Simulation summary

Compound; Space group; Theory; Remark; Result
Pd₄Zn; #166; DFT (r2SCAN); the magnetic order is undecided; "largest atomic moment 0.29 μB; magnetisation 0.00 T; size of the spin polarisation at Fermi level 0.00 %; lead of parallel spins over the best other order 0.0 meV per magnetic atom"
Fe₃O₂(O₂)₃; #166; r2SCAN+U; -; "largest atomic moment 3.86 μB; magnetisation 0.00 T; size of the spin polarisation at Fermi level 0.00 %; lead of parallel spins over the best other order -168 meV per magnetic atom"
LiNiMnO4; Imma; DFT (r2SCAN); -; "largest atomic moment 2.49 μB; magnetisation 0.18 T; lead of parallel spins over the best other order -6 meV per magnetic atom"
LaFeRhSi₂; #119; DFT (r2SCAN); -; "largest atomic moment 1.91 μB; magnetisation 0.00 T; size of the spin polarisation at Fermi level 0.00 %; lead of parallel spins over the best other order -127 meV per magnetic atom"